{"formula": "AlBN2", "sg": "No. 115", "case": "neutral Al monovacancy (V(Al)), supercell size: 64 atoms, reference: pure elements", "xc": "WC", "remark": "doubtful: it includes the strain energy of another functional's geometry", "formation enthalpy [eV]": 7.03}
{"formula": "PtSe2", "case": "neutral Pt monovacancy (V(Pt)) in a sheet, Se-rich limit, 36-atom supercell", "xc": "PBE", "formation enthalpy [eV]": 2.12}
{"formula": "layered Li2MnO3", "sg": "No. 12", "case": "neutral Li monovacancy (V(Li)) (site 3 of 3), supercell size: 36 atoms, reference: pure elements", "xc": "BLYP", "remark": "doubtful: it includes the strain energy of another functional's geometry", "formation enthalpy [eV]": 4.24}
{"formula": "LaNiSi", "sg": "No. 109", "case": "neutral antisite Si on the Ni sublattice (Si(Ni)), supercell size: 30 atoms, reference: pure elements", "xc": "PET-OMat-S (machine-learned potential)", "formation enthalpy [eV]": -0.37}
{"formula": "RuZnB4", "sg": "Pmm2", "case": "neutral H interstitial, 24-atom cell, from the pure elements", "xc": "PET-OMat-S (machine-learned potential)", "formation enthalpy [eV]": 0.64}
{"formula": "GaB5As6", "sg": "Cm", "case": "neutral As vacancy (site 4 of 6), 36-atom cell, from the pure elements", "xc": "r2SCAN", "remark": "doubtful: it includes the strain energy of another functional's geometry", "formation enthalpy [eV]": 4.98}
{"formula": "YAlO3", "sg": "No. 155", "case": "neutral Y monovacancy (V(Y)), supercell size: 40 atoms, reference: pure elements", "xc": "PET-OMat-S (machine-learned potential)", "formation enthalpy [eV]": 10.41}
{"formula": "BaSrMgTeO6", "sg": "No. 216", "case": "neutral Mg self-interstitial (Mg(i)), supercell size: 40 atoms, reference: pure elements", "xc": "PBEsol", "remark": "doubtful", "formation enthalpy [eV]": 3.01}
{"formula": "rock-salt NaCl", "sg": "Fm-3m", "case": "neutral Na vacancy, 32-atom cell, Na-rich", "xc": "PBE", "formation enthalpy [eV]": 4.91}
{"formula": "VNbC2", "sg": "No. 187", "case": "neutral antisite Nb on the vanadium sublattice (Nb(V)), supercell size: 36 atoms, reference: pure elements", "xc": "PBEsol", "formation enthalpy [eV]": -0.07}
{"formula": "SrSc2ZrO6", "sg": "No. 26", "case": "neutral O monovacancy (V(O)) (site 4 of 4), supercell size: 40 atoms, reference: pure elements", "xc": "PBEsol", "formation enthalpy [eV]": 5.96}
{"formula": "rhombohedral BaTiO3", "case": "neutral Ti monovacancy (V(Ti)), supercell size: 35 atoms, reference: pure elements", "xc": "PBEsol", "formation enthalpy [eV]": 14.43}
{"formula": "In2GaAlS6", "sg": "R3", "case": "neutral H interstitial, 30-atom cell, from the pure elements", "xc": "LDA", "remark": "doubtful: it includes the strain energy of another functional's geometry", "formation enthalpy [eV]": 0.73}
{"formula": "Ta2Nb2CuAgAl10", "sg": "I4/mmm", "case": "neutral Nb vacancy, 32-atom cell, from the pure elements", "xc": "PBE", "formation enthalpy [eV]": 1.38}
{"formula": "TiNi2Al3", "sg": "No. 164", "case": "neutral Ni monovacancy (V(Ni)), supercell size: 24 atoms, reference: pure elements", "xc": "RPBE", "remark": "doubtful: it includes the strain energy of another functional's geometry", "formation enthalpy [eV]": 1.38}
{"formula": "CdO", "sg": "No. 136", "case": "neutral O monovacancy (V(O)), O-rich limit, 32-atom supercell", "xc": "LDA", "remark": "doubtful: it includes the strain energy of another functional's geometry", "formation enthalpy [eV]": 2.78}
{"formula": "IrNiAs", "sg": "P4/nmm", "case": "neutral As-on-Ir antisite, 24-atom cell, from the pure elements", "xc": "r2SCAN", "remark": "doubtful: it includes the strain energy of another functional's geometry", "formation enthalpy [eV]": 2.04}
{"formula": "NbPO5", "sg": "P4/nmm", "case": "neutral O vacancy (next to 1 Nb), 28-atom cell, from the pure elements", "xc": "optB88-vdW", "remark": "doubtful: it includes the strain energy of another functional's geometry", "formation enthalpy [eV]": 6.02}
{"formula": "chalcopyrite AgInTe2", "case": "neutral antisite Te on the In sublattice (Te(In)), supercell size: 32 atoms, reference: pure elements", "xc": "PET-OMat-S (machine-learned potential)", "formation enthalpy [eV]": 2.00}
{"formula": "NbW3S7Se", "sg": "P3m1", "case": "neutral S vacancy (site 7 of 7), 36-atom cell, from the pure elements", "xc": "r²SCAN+D3(BJ)", "formation enthalpy [eV]": 2.76}
{"formula": "NbMoS2Se2", "sg": "P-6m2", "case": "neutral Mo vacancy, 24-atom cell, from the pure elements", "xc": "rev-vdW-DF2", "formation enthalpy [eV]": 5.10}
{"formula": "chalcopyrite MgSiAs2", "sg": "I-42d", "case": "neutral Mg vacancy, 32-atom cell, from the pure elements", "xc": "r2SCAN", "formation enthalpy [eV]": 3.59}
{"formula": "KBr", "sg": "No. 221", "case": "neutral H at an interstitial site (H(i)), K-rich limit, 32-atom supercell", "xc": "r2SCAN", "formation enthalpy [eV]": 2.50}
{"formula": "Ge6Si", "sg": "No. 12", "case": "neutral Si monovacancy (V(Si)), Si-rich limit, 56-atom supercell", "xc": "PW91", "remark": "doubtful: it includes the strain energy of another functional's geometry", "formation enthalpy [eV]": 1.67}